{"formula": "tetragonal PtS (001) covered by tetragonal Sr4P2O (001), fit 2", "xc": "r2SCAN+rVV10", "interfacial work of separation [J m-2]": 1.26, "shortest nearest-neighbor distance across the interface [Å]": 2.19, "interfacial dipole [eV]": -3.04}
{"formula": "tetragonal SnO2 (100) covered by β-BeO2H2 (001)", "xc": "r2SCAN+rVV10", "interfacial work of separation [J m-2]": 1.35, "shortest nearest-neighbor distance across the interface [Å]": 1.62, "interfacial dipole [eV]": -0.793}
{"formula": "tetragonal TeO2 (100) covered by hexagonal Ni3N (11-21)", "xc": "r2SCAN+rVV10", "remark": "this method failed a lab check: work of separation", "interfacial work of separation [J m-2]": 1.20}
{"formula": "monoclinic Ga2Se3 (010) covered by orthorhombic PtSi (101)", "xc": "r2SCAN+rVV10", "remark": "this method failed a lab check: work of separation", "interfacial work of separation [J m-2]": 1.24}
{"formula": "cubic BaSnO3 (100) covered by tetragonal AgAlS2 (101)", "xc": "r2SCAN+rVV10", "interfacial work of separation [J m-2]": 1.41, "shortest nearest-neighbor distance across the interface [Å]": 1.75, "interfacial dipole [eV]": 1.49}
{"formula": "Im-3m Na(100) on C2/m Ni3Sn4(100), fit 4", "xc": "r2SCAN+rVV10", "interfacial work of separation [J m-2]": 1.47, "shortest nearest-neighbor distance across the interface [Å]": 2.89, "work function of Na minus that of Ni3Sn4 [eV]": -1.76}
{"formula": "rhombohedral RbTmS2 (0001) covered by hexagonal BaAgSb (10-10), fit 2", "xc": "r2SCAN+rVV10", "interfacial work of separation [J m-2]": 0.149, "shortest nearest-neighbor distance across the interface [Å]": 3.29, "interfacial dipole [eV]": 1.40}
{"formula": "rhombohedral Pt3Te4 (0001) covered by fcc Au (111)", "xc": "r2SCAN+rVV10", "interfacial work of separation [J m-2]": 1.14, "shortest nearest-neighbor distance across the interface [Å]": 2.72, "work function of Au minus that of Pt3Te4 [eV]": 0.463}
{"formula": "Fm-3m Pt(100) on P4/nmm PrOBr(001)", "xc": "r2SCAN+rVV10", "remark": "this method failed a lab check: work of separation", "interfacial work of separation [J m-2]": 0.566}
{"formula": "Fm-3m Ag(100) on I4/mmm Ba4As2O(001)", "xc": "r2SCAN+rVV10", "remark": "this method failed a lab check: work of separation", "interfacial work of separation [J m-2]": 0.825}
{"formula": "L12 HfIr3 (110) covered by bcc Li (110), fit 2", "xc": "r2SCAN+rVV10", "interfacial work of separation [J m-2]": 3.12, "shortest nearest-neighbor distance across the interface [Å]": 2.44, "work function of Li minus that of HfIr3 [eV]": -1.38}
{"formula": "bilayer ReSeS", "xc": "r2SCAN+rVV10", "remark": "this method failed a lab check: work of separation", "work of adhesion [J m-2]": 0.316}
{"formula": "rhombohedral Bi3Se4 (0001) covered by orthorhombic Pd2B (110)", "xc": "r2SCAN+rVV10", "interfacial work of separation [J m-2]": 1.17, "shortest nearest-neighbor distance across the interface [Å]": 2.56, "work function of Pd2B minus that of Bi3Se4 [eV]": -0.249}
{"formula": "fcc Cu (110) covered by orthorhombic Ir2Si (010), fit 4", "xc": "r2SCAN+rVV10", "interfacial work of separation [J m-2]": 3.61, "shortest nearest-neighbor distance across the interface [Å]": 2.28, "work function of Ir2Si minus that of Cu [eV]": 0.684}
{"formula": "Fm-3m Ni(111) on P-3m1 BaMg2P2(10-11)", "xc": "r2SCAN+rVV10", "remark": "this method failed a lab check: work of separation", "interfacial work of separation [J m-2]": 1.59}
{"formula": "rhombohedral GeSb2Te4 (0001) covered by rhombohedral Bi2GeTe4 (0001)", "xc": "r2SCAN+rVV10", "interfacial work of separation [J m-2]": 0.330, "shortest nearest-neighbor distance across the interface [Å]": 3.90, "interfacial dipole [eV]": 0.0149}
{"formula": "tetragonal TeO2 (100) covered by cubic SrO (100)", "xc": "r2SCAN+rVV10", "interfacial work of separation [J m-2]": 0.920, "shortest nearest-neighbor distance across the interface [Å]": 1.92, "interfacial dipole [eV]": -1.42}
{"formula": "rock-salt MgO (100) covered by hexagonal LaBr3 (10-11)", "xc": "r2SCAN+rVV10", "interfacial work of separation [J m-2]": 0.201, "shortest nearest-neighbor distance across the interface [Å]": 3.05, "interfacial dipole [eV]": 0.0262}
{"formula": "tetragonal MoO2 (100) covered by hexagonal ScTe (10-11)", "xc": "r2SCAN+rVV10", "interfacial work of separation [J m-2]": 2.72, "shortest nearest-neighbor distance across the interface [Å]": 1.93, "work function of ScTe minus that of MoO2 [eV]": -2.76}
{"formula": "cubic Ge (110) covered by orthorhombic ScAlO3 (100)", "xc": "r2SCAN+rVV10", "interfacial work of separation [J m-2]": 0.846, "shortest nearest-neighbor distance across the interface [Å]": 1.96, "interfacial dipole [eV]": -0.874}
{"formula": "hexagonal Mg (0001) covered by tetragonal FePd (101)", "xc": "r2SCAN+rVV10", "interfacial work of separation [J m-2]": 2.52, "shortest nearest-neighbor distance across the interface [Å]": 2.49, "work function of FePd minus that of Mg [eV]": 0.761}
{"formula": "P6/mmm LaGa2(10-12) on P-4m2 AlGaAs2(100) [zincblende (110)]", "xc": "r2SCAN+rVV10", "remark": "this method failed a lab check: work of separation", "interfacial work of separation [J m-2]": 1.53}
{"formula": "R-3m PtCoO2(01-12) on I41/amd YPO4(100)", "xc": "r2SCAN+rVV10", "remark": "this method failed a lab check: work of separation", "interfacial work of separation [J m-2]": 1.36}
{"formula": "tetragonal BiOCl (001) covered by trigonal Ni2In3 (10-10)", "xc": "r2SCAN+rVV10", "remark": "this method failed a lab check: work of separation", "interfacial work of separation [J m-2]": 0.371}